Computed values

crystal, symmetry, case, functional, remark, result
Sc3As2S, Immm, at 15 GPa, DFT-LDA, -, average volume per atom 16.4 A^3/atom
tetragonal PbTe3, P4/mmm, -, r²SCAN, "doubtful: the k-mesh, or the interpolation on it, may be too coarse", electronic DOS in a window of about ±0.2 eV centered on the Fermi energy 0.401 states/eV per atom; average band velocity magnitude at E_F 11.33 10⁵ m/s
triclinic Sr4Br3ClI4, P1, -, r2SCAN+rVV10, -, harmonic average of the effective mass of holes over crystal directions 1.099 mₑ; Voigt–Reuss–Hill shear modulus 5.67 GPa; Hill-averaged Young's modulus 14.76 GPa; ω_max(Γ) of the simulation cell 175.4 cm^-1; Poisson's ratio (Hill) 0.302
alpha-diantimony tritelluride, -, -1.6% uniaxial strain parallel to [1-100], r2SCAN+D3(BJ), -, lowest q = 0 optical phonon frequency ν_opt (minus sign if imaginary) 47.93 cm^-1